With the study of a defect in HSE06 (with r2SCAN+rVV10's lattice and size correction), we obtain for a substitutional fluorine impurity at the sulfur site in Zn3Bi2S6 (space group I-43m) a F donor level below the conduction band minimum (HSE06) of 1.40 eV, a defect acceptor charge transition level (CTL) relative to EV from the HSE06 hybrid functional of 3.14 eV and a HSE06-calculated depth ΔE of the deepest defect level from the closer of Ec and Ev of 1.40 eV.
With HSEsol, we obtain for Ba2ZnO2Te (space group P4/mmm) a magnetization M of 0.00 μ_B/atom.